Computed values

tetragonal ytterbium nickel silicide YbNi2Si2 (I4/mmm, No. 139), -1.5% biaxial strain in the (100) plane by r²SCAN => density of electronic states g(E) within roughly 0.2 eV on either side of the Fermi level 1.307 states/eV per atom, strain energy 5.162 meV atom⁻¹, average in-plane stress (tensile positive) -3.922 GPa